First-principles data

Formula & Symmetry & Case & Method & E$_{bind}$ (single C interstitial) [eV] & Volume occupied by a single inserted C atom [Å3] & Change in total magnetization of the cell upon insertion of one C atom [μB] \\
\hline
RuPt4 & P4/nmm & interstitial C & r2SCAN meta-GGA & -0.92 & 7.4 & 0.00 \\
V3Pd25In4 & Fm-3m & interstitial C & r2SCAN meta-GGA & 1.68 & 1.7 & -2.78 \\
tetragonal ScHf$_5$Pd$_{16}$Si$_7$ & I4mm & C at an interstitial site & r2SCAN meta-GGA & 1.61 & -0.3 & 0.00 \\
Pd30Zn4As & Pmmm & interstitial C & r2SCAN meta-GGA & -0.45 & 9.3 & 5.29 \\
Ti6TaPd9 & P4mm & interstitial C & r2SCAN meta-GGA & 0.44 & 4.4 & 0.72 \\
monoclinic Ni$_4$GeSi & P2$_1$/m & C at an interstitial site & r2SCAN meta-GGA & -2.57 & 8.3 & 0.00 \\
Ni2GaGe & P21 & interstitial C & r2SCAN meta-GGA & -3.69 & 11.8 & 0.00 \\
cubic Y$_8$Rh$_3$Pd$_{21}$ & Fm$\bar{3}$m & C at an interstitial site & r2SCAN meta-GGA & 1.87 & 3.4 & 3.25 \\